[DFT (LDA)] SnGe2N4(010) surface in P21/m, No. 11, 8.0 Å film: VBM depth below vacuum = 5.99 eV
[DFT-PBE] Al2BAs3 in P3m1, (11-20) surface, 3.8 Å film: VBM depth below vacuum = 5.44 eV
[DFT-PBE] Hf2PtNiGe2(11-20) surface in R3m, No. 160, 8.4 Å film: VBM depth below vacuum = 4.08 eV
[DFT (LDA)] WSeTe in Pnnm, sheet, 1 layer: VBM depth below vacuum = 5.04 eV
[DFT-PBE] tungsten disulphide (WS2), V_W⁰ in a sheet, 36-atom cell: VBM depth below vacuum = 5.58 eV
[revPBE] zinc blende gallium(III) arsenide(110) surface in F-43m, No. 216, 10.0 Å film: VBM depth below vacuum = 4.82 eV [experiment: ionisation energy = 5.47 eV ((110) face, 300 K, photoelectric threshold)]
[DFT (LDA)] InSbTe3 in R3m, sheet, 1 layer (remark: doubtful): VBM depth below vacuum = 4.87 eV
[DFT-PBE] TaNbO5(100) surface in Pmn21, No. 31, 9.6 Å film: VBM depth below vacuum = 6.01 eV
[HSE06@PBE] Ba2HfO4(001) surface in I4/mmm, No. 139, 13.5 Å film: VBM depth below vacuum = 4.82 eV
[HSE06@PBE] SiGe in Imm2, (100) surface, 7.9 Å film, hydrogen-capped: VBM depth below vacuum = 4.98 eV
[DFT-r2SCAN] SiO2 in C2221, (110) surface, 13.1 Å film: VBM depth below vacuum = 7.15 eV [experiment: SiO2 (amorphous): ionisation energy = 9.4 eV]
[r²SCAN+D3(BJ)] indium monotelluride (InTe) in R3m, No. 160, free-standing 2D crystal, 2 layers: VBM depth below vacuum = 5.26 eV
[DFT-PBE] CuPt-ordered Ga2PAs(11-20) surface, 6.0 Å film: VBM depth below vacuum = 4.82 eV
[PW91] MgCdS2(11-20) surface in P3m1, No. 156, 8.2 Å film: VBM depth below vacuum = 6.40 eV
[DFT-PBEsol] Mo3SeS2Te3, free-standing 2D crystal (remark: doubtful): VBM depth below vacuum = 5.47 eV
[PW91] InGa2P2As(010) surface in Imm2, No. 44, 6.0 Å film: VBM depth below vacuum = 4.92 eV